Task: estimate the HSEsol result for CsCaBi (space group Pnma).
Answer: magnetic moment 0.00 μ_B/atom

Q: What does r2SCAN+D4 give for As4S7 (space group C2/m, monoclinic)?
A: The magnetic moment is 0.00 μ_B/atom.

Task: estimate the DFT (r2SCAN) result for lithium beryllium fluoride (LiBeF3) (space group Pnma, orthorhombic).
Answer: magnetic moment 0.00 μ_B/atom

Task: estimate the r2SCAN+rVV10 result for rubidium iodide (RbI) (space group P6_3/mmc, hexagonal).
Answer: magnetic moment 0.00 μ_B/atom

Task: estimate the r2SCAN+rVV10 result for cesium platinum sulfide (Cs2Pt3S4) (space group P6_3/mmc, hexagonal).
Answer: magnetic moment 0.00 μ_B/atom

Task: estimate the r2SCAN+U result for manganese chromium vanadium oxide (MnCrVO6) (space group P-1, triclinic).
Answer: magnetic moment 0.00 μ_B/atom

Q: What does r2SCAN+U give for rubidium thallium chromium fluoride (Rb2TlCrF6) (space group Fm-3m, cubic)?
A: The magnetic moment is 0.00 μ_B/atom.

Task: estimate the DFT (r2SCAN) result for HfNaON (space group R3m, rhombohedral).
Answer: magnetic moment 0.00 μ_B/atom